Compound  System  Theory  Remark  Thermodynamic transition level ε(-1/-2) relative to the 4H-SiC valence band maximum [eV]
a Si dangling bond (backed by three C) with B in place of the Si near the interface of SiO2 on the polar faces of 4H-SiC (model 3)  0.7 Å into the 4H-SiC from interface 1, the Si face, (0001), of 4H-SiC against SiO2  HISS  one site in one model; one charge is only metastable; the same calculation in HSE06 missed its lab check  4.25